Crystal & Space group & Functional & Result \\
\hline
Mg3Ge2Te2 & No. 164 & hybrid DFT (HSE06) & computed Eg^dir 0.80 eV; computed band gap including spin-orbit coupling 0.18 eV \\
CdZn2Sn3O9 & No. 158 & hybrid DFT (HSE06) & computed Eg^dir 2.81 eV; computed band gap including spin-orbit coupling 2.80 eV \\
Sr5Nb2O10 & No. 20 & DFT (r2SCAN) & computed Eg^dir 3.38 eV \\
LiGd2SiB3O10 & No. 2 & hybrid DFT (HSE06) & computed Eg^dir 6.83 eV \\
SiAsSe & No. 52 & HSE06+D3 & computed Eg^dir 2.80 eV; computed band gap including spin-orbit coupling 2.59 eV; crystal density 4.39 g/cc; energy relative to competing phases -5 meV per atom \\
CuHg2Be2GaTe6 & No. 4 & hybrid DFT (HSE06) & computed Eg^dir 1.43 eV \\
CdPtO3 & R-3 & hybrid DFT (HSE06) & computed Eg^dir 3.00 eV \\
Mg3ZnO4 & No. 194 & hybrid DFT (HSE06) & computed Eg^dir 4.57 eV; crystal density 3.79 g/cc; energy relative to competing phases 52 meV per atom \\
NaIn3Se3 & Pnnm & hybrid DFT (HSE06) & computed Eg^dir 1.34 eV \\
Li3CuTa8O22 & R3 & r²SCANh & computed Eg^dir 2.50 eV; computed band gap including spin-orbit coupling 2.36 eV; crystal density 7.71 g/cc; energy relative to competing phases 49 meV per atom \\
BaMgSi4O10 & No. 130 & hybrid DFT (HSE06) & computed Eg^dir 6.21 eV \\
Ba2ScInSe5 & Cmc21 & hybrid DFT (HSE06) & computed Eg^dir 2.19 eV; computed band gap including spin-orbit coupling 2.07 eV \\
dimorphite (As4S3) & Pnma & hybrid DFT (HSE06) & computed Eg^dir 2.71 eV; computed band gap including spin-orbit coupling 2.70 eV \\
Zn2Ni3O8 & No. 12 & hybrid DFT (HSE06) & computed Eg^dir 2.42 eV; crystal density 5.74 g/cc; energy relative to competing phases 195 meV per atom \\
Bi3O4I & No. 13 & hybrid DFT (HSE06) & computed Eg^dir 3.28 eV; computed band gap including spin-orbit coupling 2.71 eV \\
Na3LiMo6Se8 & No. 2 & r²SCANh & computed Eg^dir 1.93 eV; computed band gap including spin-orbit coupling 1.83 eV; crystal density 5.88 g/cc; energy relative to competing phases -9 meV per atom \\
Ra3SnSi3Se & No. 12 & hybrid DFT (HSE06) & computed Eg^dir 0.97 eV; computed band gap including spin-orbit coupling 0.97 eV \\
AgNpO4 & No. 65 & hybrid DFT (HSE06) & computed Eg^dir 1.53 eV \\
CsAlAs2SeS4 & No. 1 & hybrid DFT (HSE06) & computed Eg^dir 3.04 eV; computed band gap including spin-orbit coupling 2.69 eV \\
LiTaO2 & Cm & r²SCANh & computed Eg^dir 1.72 eV; crystal density 9.34 g/cc; energy relative to competing phases 232 meV per atom \\
Li2Mg3SnP4 & No. 164 & hybrid DFT (HSE06) & computed Eg^dir 0.78 eV; computed band gap including spin-orbit coupling 0.77 eV \\
Li2Sr2ScGaN4 & No. 4 & hybrid DFT (HSE06) & computed Eg^dir 3.41 eV; computed band gap including spin-orbit coupling 3.21 eV \\
Li9Sr8MgGa8Al12Si2N31 & No. 1 & hybrid DFT (HSE06) & computed Eg^dir 3.49 eV; computed band gap including spin-orbit coupling 3.45 eV \\
Cu5AuGa2Al4O12 & No. 10 & hybrid DFT (HSE06) & computed Eg^dir 2.90 eV \\